r2SCAN predicts that orthorhombic BaAu₂SiSe₄ (I222, #23) has a volume per atom of 27.9 A^3/atom.